triclinic PrBi7Sn6O24 (P1, No. 1) / HSE06 with spin-orbit coupling where it matters, over all directions (remark: without spin-orbit coupling) / effective mass of electrons 0.81 m_e
trigonal ZrNb3Al2C2 (P3m1, No. 156) / r²SCAN / E_f -0.63 eV atom⁻¹
trigonal Sc2MgCu3 (P-3m1, No. 164) / r²SCAN (remark: 65% if the elements aren't told apart) / largest {hkl} Wulff area fraction 39 %
orthorhombic AgSbTe (Pnma, No. 62) / r2SCANh / magnetization M 0.00 μ_B/atom